Crystal, Case, Method, Remark, Result
Ga/1H-WS2 free-standing monolayer with two adjacent top-face S monovacancies (one Ga atom), TS for passing through the sheet, r2SCAN+rVV10, -, E_def(sheet) 5.78 eV
single F atom on a pristine freestanding 1H-WSe2 monolayer, permeation TS, r2SCAN+rVV10, -, sheet distortion energy ΔE_dist 1.78 eV; total spin magnetic moment 1 μ_B
single Hf atom on freestanding 1T-TiS2 monolayer with one S vacancy in the top S layer, TS for passing through the sheet, r2SCAN+rVV10, -, E_def(sheet) 4.99 eV
one N atom on free-standing monolayer 1H-WS2 with one S vacancy in the upper face, at the transition state for passing through, r2SCAN+rVV10, a lower path may be missing, sheet distortion energy ΔE_dist 3.95 eV; total spin magnetic moment 1 μ_B
"isolated Mo atom on defective free-standing ML 1H-MoTe2 (one V_Te, upper Te sublayer)", TS for passing through the sheet, r2SCAN+rVV10, -, E_def(sheet) 4.25 eV